Within HSE06, Ga4Al3SbAs6 in R3m (+2.25% shear strain between [11-20] and [0001]) is found to have a calculated minimum vertical band gap of 0.746 eV, an energy difference ΔE with respect to the unstrained lattice of 1.466 meV per atom and a τ of 0.879 GPa.